Computed values

Task: estimate the PBEsol result for intermetallic MnPtNiIn [No. 216].
Answer: density of states within about 0.2 eV of the Fermi level 0.590 states/eV per atom, mean Fermi velocity 5.407 10⁵ m/s, spin polarisation near the Fermi level -28.62 % and largest spin moment on one atom 3.560 μB